| Crystal | Space group | Case | Method | Remark | Result |
|---|---|---|---|---|---|
| CaAuSb | P63mc | - | LAK | - | density of states within about 0.2 eV of the Fermi energy 0.045 states/eV per atom |
| Ti$_2$HfS$_4$Se$_2$ | Cm | at 4 GPa | r²SCAN+D3(BJ) | - | maximum distance from Hf to its first-shell neighbors 2.623 Å; ΔV/V$_0$ -8.142 % |
| corundum-type dititanium trioxide | - | - | GFN1-xTB (tight binding) | - | density of states within about 0.2 eV of the Fermi energy 1.879 states/eV per atom |
| NiAlCl$_6$ | C2/m | +1.5% biaxial strain in the (100) plane | PBEsol+SOC | - | density of states within about 0.4 eV of the Fermi energy 0.343 states/eV per atom; maximum atom-resolved spin moment 0.663 μB; maximum absolute local orbital moment 0.037 μB |
| IrCoPbO$_6$ | P$\bar{3}$1c | - | MACE-MPA-0 (machine-learned potential) | - | cell volume per atom 12.8 Å³/atom |
| HfNbO₄ | Pc, no. 7 | - | r²SCAN | doubtful: differences from other cells or methods may come from unequal k-meshes, smearings or other settings | cell volume per atom 10.9 Å³/atom |
| Sc$_3$ZrPd$_2$ | P4/mmm | - | r²SCAN | - | a-axis length 3.318 Å; lattice parameter c 10.78 Å; density 6.146 g/cm3; average nearest-neighbor distance 2.901 Å |
| GeSi$_{13}$ | Cm | at 1 GPa | GGA-PBEsol | - | cell volume per atom 20.0 Å³/atom |
| PbGeTeO6 | P-6c2 | - | GGA-PBEsol | - | elastic modulus C$_{13}$ 59.36 GPa; elastic modulus C$_{33}$ 130.9 GPa; elastic modulus C$_{44}$ 31.64 GPa; Poisson's ratio (Voigt–Reuss–Hill average) 0.322; polycrystalline longitudinal elastic wave velocity v$_l$ 5.034 km/s; shear sound speed (polycrystalline) 2.579 km/s |
| Zr$_5$NbC$_5$ | C2/m | +1.5% uniaxial strain along [001], other dimensions held | GGA-PBEsol | - | density of states within about 0.4 eV of the Fermi energy 0.336 states/eV per atom; strain energy 3.758 meV per atom; uniaxial stress σ (positive in tension) 5.854 GPa |
| MnSn$_6$ | Cmcm | - | vdW-DF-cx | - | magnetic moment per atom 0.47 μ_B/atom |
| BaHfPb$_2$O$_6$ | P4mm | - | revTPSS | doubtful | hole eff. mass (directional harmonic avg.) 0.664 m0 |
| TiPtGe | P4/nmm | +2.25% biaxial strain in the (001) plane, other dimensions held | PET-OMAD-S (machine-learned potential) | - | strain energy 16.25 meV per atom; average in-plane stress (σ$_{xx}$ + σ$_{yy}$)/2 (tensile > 0) 6.126 GPa |
| Cu$_3$IrGa$_8$ | Pm$\bar{3}$m | - | PET-OMat-S (machine-learned potential) | - | polycrystalline longitudinal elastic wave velocity v$_l$ 3.652 km/s; shear sound speed (polycrystalline) 1.528 km/s; θ$_D$^el 200.6 K |
| potassium metatantalate | Pnma | at 3 GPa | GLLB-SC | - | hole eff. mass (directional harmonic avg.) 2.256 m0 |
| CoNi4Ag3 | P4mm | +3% biaxial strain in the (100) plane | EAM (force field) | - | strain energy 7.243 meV per atom; average in-plane stress (σ$_{xx}$ + σ$_{yy}$)/2 (tensile > 0) 2.579 GPa |
| Ba$_2$SrAl$_2$As$_4$ | C2/m | - | r²SCAN | - | conduction-band effective mass 0.31 m0 |
| beta1-potassium hexafluorouranate(IV) | - | - | HISS | - | theoretical energy band gap 5.29 eV |
| ZrTiSnS$_6$ | P3m1 | - | HSE06 | doubtful: it includes the strain energy of another functional's geometry | heat of formation -1.16 eV per atom |
| LaFe$_2$Si | P6$_3$/mmc | - | r²SCAN | - | shear sound speed (polycrystalline) 2.303 km/s; θ$_D$^el 287.3 K |
| Ru2TaVO8 | Imm2 | -1.2% biaxial strain in the (010) plane | HSE06 | - | density of states within about 0.4 eV of the Fermi energy 0.309 states/eV per atom |
| Tl$_2$GaAl$_2$N$_5$ | I$\bar{4}$m2 | on the lattice of In2GaAl2N5 | mBJ | - | hole eff. mass (directional harmonic avg.) 0.369 m0 |
| Ba$_5$In | P4/mmm | +1% uniaxial strain along [100] | r²SCAN | - | lattice parameter c 18.02 Å; density 3.872 g/cm3; average nearest-neighbor distance 4.002 Å; d$_{min}$(In–first shell) 3.656 Å; maximum distance from In to its first-shell neighbors 3.656 Å; mean ε$_{trans}$ -0.249 % |
| In$_4$Al$_2$P$_5$As | P3m1 | +1.6% biaxial strain in the (0001) plane | GGA-PBEsol | - | cell volume per atom 24.6 Å³/atom |
| Ca$_2$Ir$_2$Al$_7$Cd | P2/m | - | HSE06 | - | cell volume per atom 19.4 Å³/atom |
| perovskite KNiF3 | Pm-3m | - | GGA-PBEsol | - | cell volume per atom 12.6 Å³/atom |
| Re$_3$Fe$_3$Ga$_2$ | Pmmm | - | r²SCAN | - | density of states within about 0.2 eV of the Fermi energy 0.613 states/eV per atom; spin polarization near the Fermi level -4.13 %; maximum atom-resolved spin moment 2.789 μB |
| C$_2$HCl$_5$ | Pnma | at 1.5 GPa | LC-ωPBE | - | theoretical minimum direct energy gap 12.25 eV |
| Zr$_4$NiPd$_3$Bi$_4$ | Fmm2 | - | optB88-vdW | - | density of states within about 0.4 eV of the Fermi energy 0.765 states/eV per atom |
| TiWRu$_3$Al$_3$ | Pmm2 | - | r²SCAN | - | cell volume per atom 14.5 Å³/atom |
| Hf$_2$OF$_5$ | Immm | - | r²SCAN | - | a-axis length 5.344 Å; length of lattice vector b 6.271 Å; lattice parameter c 8.079 Å; density 5.740 g/cm3; average nearest-neighbor distance 2.015 Å |
| ordered TaW$_{0.25}$Mo$_{0.75}$ | Pmmm | - | WC | - | density of states within about 0.4 eV of the Fermi energy 0.773 states/eV per atom |